First-principles data

r2SCAN predicts that CuNa2P in Cmcm, no. 63 has a density of 2.99 g/cm³ and an energy above competing phases of -37 meV/atom.